HfPt4Se10 (P-3m1), neutral Se vacancy (site 3 of 5), 45-atom cell by r²SCAN+D3(BJ) -> average displacement of first-nearest-neighbor atoms away from the defect site 0.001 Å, maximum change in position of a host atom 0.137 Å
BaLaNi$_2$As$_2$ (P$\bar{3}$m1) by MACE-MPA-0 (machine-learned potential) -> K$_0$ 69 GPa